Simulation summary

| crystal | space group | functional | G-modulus [GPa] | elastic modulus [GPa] |
|---|---|---|---|---|
| Nb3Ga2 | P4/mbm | r2SCAN | 107 | 268 |
| ZnV3O6 | Pc, no. 7 | r2SCAN+U | 83 | 218 |
| Cs3Ba2SrBi3 | Amm2, no. 38 | r2SCAN+rVV10 | 10 | 24 |
| Sr8Ti7VN16 | P4mm, no. 99 | r2SCAN | 56 | 147 |